DFT results

r2SCAN+rVV10 run on HgIn2NpCl6 (R3) finished: magnetic moment = 0.3 μ_B/atom